Calculated properties

r2SCAN+rVV10//rev-vdW-DF2 gives HCOOH* → COOH* + H* on Ir(111) precovered with 2.9 CH2CHCH2/nm² (1.03 nm² cell) (remark: not checked against measurements) an energy change of the surface reaction, each species adsorbed on its own of -1.01 eV.
DFT-PBEsol gives the band of the O-H stretch of weakly hydrogen-bonded OH bonded to two Hf (one mode per cell) at the reacting site before the step O-H* + (O)2HfCl2* → (O)3HfCl* + HCl (earlier: HfCl4 binds at O-H and loses Cl as HCl, then the grafted group loses Cl as HCl to another O-H; one surface proton had also moved) on hydroxylated (001)-oriented monoclinic HfO2 surface with 7.6 × 10¹⁴ bridging OH/cm² (1.1 nm² cell) an average length of the stretching bonds of 0.976 Å.
RPBE//rev-vdW-DF2 gives SiClOCH3 on ZrSi2(021) (axes c < a < b), Si termination (remark: the same calculation in rev-vdW-DF2 missed its lab check) a formation energy referenced to gas-phase CH4, H2O, SiH4, HCl and H2 of -0.44 eV.
ωB97X-D3(BJ) gives gaseous LaCl3(PMe3)⁺ (doublet, cation of: trichloro(trimethylphosphine)lanthanum) a Hirshfeld charge of the lanthanum atom of 0.96 e, a Hirshfeld charge q(Cl) per atom of -0.25 e, a Hirshfeld partial charge on PMe3 of 0.79 e, a Hirshfeld spin on La of 0.04, an integrated spin density on each Cl atom (Hirshfeld partitioning) of 0.05 and a net spin population on the trimethylphosphane ligand from Hirshfeld partitioning of 0.80.
G0W0@ωB97X-D3(BJ)//ωB97X-D3(BJ) gives gaseous Sn(iPr) (name: isopropyltin) (remark: not checked against measurements) an ionization energy of occupied level 1, counted from the highest, degenerate levels grouped of 6.6 eV, an ionization energy of occupied level 2, counted from the highest, degenerate levels grouped of 8.2 eV, an ionization energy of occupied level 3, counted from the highest, degenerate levels grouped of 8.5 eV, an ionization energy of occupied level 4, counted from the highest, degenerate levels grouped of 12.2 eV, an ionization energy of occupied level 5, counted from the highest, degenerate levels grouped of 12.2 eV and an ionization energy of occupied level 6, counted from the highest, degenerate levels grouped of 12.6 eV.
HSE06 on r2SCAN geometries gives an O atom (bonded to 3 Ga; 3.48 Å from the defect) at an O vacancy holding two H (charge 0; as two H on metals; the missing O was bonded to 3 Ga; nearest metals Ga at 1.9 Å, Ga at 2.0 Å, Ga at 2.1 Å, Ga at 3.7 Å and Ga at 3.9 Å) in amorphous oxide of In and Ga in the atomic ratio 1:5 (remark: such values missed their lab check; a learned potential made the glass) a nuclear quadrupole coupling constant C_Q of ¹⁷O of 5.30 MHz.
DFT-r2SCAN predicts that Mg segregant at the Ta-terminated Ir(111)/WC-type TaN(0001) coincidence interface (one solute atom per 1.02 nm², matched at 16:13 surface cells, rotated by 13.9°, TaN strained by 2.7% and 2.7%) (remark: this method missed its lab check; an idealized interface, with no sites tried inside the TaN; the host has moments that may be an artifact; the conductor would break within itself first) has a Rice-Wang ΔW_sep per solute, solute retained on the cleaved TaN surface (< 0 embrittling) of 0.19 eV and a shift in the work of separation per unit interface area due to segregation, for cleavage leaving the solute on TaN of 0.03 J m⁻².
HISS + one-dimensional multiphonon theory with HSE06 coupling predicts that a Li–F defect pair (Li_Ga–F_i) in wurtzite GaN (net spin 1 μB at charge -2 and 0 μB at charge -3) (remark: the pair isn't bound at some charges; from an extrapolated curve; other routes probably dominate; such values missed their lab check badly, and real capture can be far faster) has a hole-capture cross section of the -3 charge state at 300 K, direct multiphonon process of 8.9e-22 cm².